When rhombohedral Pt2Te3 [R-3c] is calculated with r2SCAN+rVV10, the optical reflectivity R at 450 nm is 51 %, the optical reflectivity R at 550 nm is 54 %, the optical reflectivity R at 633 nm is 50 % and the optical reflectivity R at 650 nm is 51 %.